orthorhombic Bi$_2$Co$_3$Cu$_3$ in Amm2, no. 38, with the lattice vectors of Co$_3$Cu$_3$Sn$_2$ by vdW-DF2 => calculated band gap 0.00 eV
monoclinic CdMg$_2$Te$_4$Zn in Cm, no. 8, uniaxial strain ∥ [001]: -0.5% by PBEsol => calculated band gap 1.39 eV
monoclinic HfS$_4$Se$_4$Ti$_2$Zr in C2/m, no. 12, under 4 GPa by rev-vdW-DF2 => calculated band gap 0.00 eV
CrCo7 in P4/mmm by HLE17 => calculated band gap 0.00 eV
AlNbO4 in P21212 by PBEsol => calculated band gap 2.27 eV
RuCo2Ni2 in C2/m by PBEsol+DMFT => calculated band gap 0.00 eV
orthorhombic Fe$_3$MnNi$_3$Pt in Imm2, no. 44 by PBEsol+DMFT => calculated band gap 0.00 eV
S$_2$Se$_2$SnZr, 2D form, -0.5% in-plane biaxial strain by PBEsol => calculated band gap 0.00 eV